compound, symmetry, case, method, remark, result
W3TaS4Se4, Imm2, -, rVV10, -, volume per atom 20.4 Å³/atom
SnLi2F6, P321, -, evGW0@r2SCAN, -, calculated band gap E_g 10.70 eV
MgMnSe2, P-4m2, +1% biaxial strain in the (001) plane, GGA-PBEsol, -, mean in-plane stress (negative in compression) 0.392 GPa
AlPtCoTi, P4222, -, GGA-PBEsol, without LO-TO splitting, highest Γ-point phonon frequency 389 cm⁻¹
O2BrF, Cc, -, HSE06+D3, doubtful: two programs disagree under rev-vdW-DF2, unit-cell parameter a 9.213 Å; unit-cell parameter b 5.266 Å; c-axis lattice parameter 6.490 Å
Ti3PO2, P-3m1, -, OFR2, -, average DOS within approximately ±0.2 eV of the Fermi level 0.724 states/eV per atom
HfTaW2O8, C2/m, -, MGGAC, -, calculated band gap E_g 0.00 eV
Mg2Pd6B, Fm-3m, -, GGA-PBEsol, -, average DOS within approximately ±0.2 eV of the Fermi level 0.391 states/eV per atom; G_VRH 57.65 GPa; VRH-averaged elastic modulus E 154.4 GPa; c11 215.7 GPa; c12 131.9 GPa; c44 71.39 GPa
MoCr5AlGa, Pmm2, +2.4% biaxial strain in the (001) plane, DFT-LDA, -, average DOS within approximately ±0.2 eV of the Fermi level 0.658 states/eV per atom
SnW2S8, P-3m1, -, SOGGA, -, average DOS within approximately ±0.4 eV of the Fermi level 0.489 states/eV per atom
ordered TiMnIrGa0.5Al0.5, P-4m2, -, GGA-PBEsol, -, G_VRH 106.9 GPa; VRH-averaged elastic modulus E 276.7 GPa; c11 380.1 GPa; c12 120.0 GPa; c13 170.8 GPa; c33 330.5 GPa
ordered InAu2Sb0.5P0.5, I4/mmm, -, HSE, -, calculated band gap E_g 0.00 eV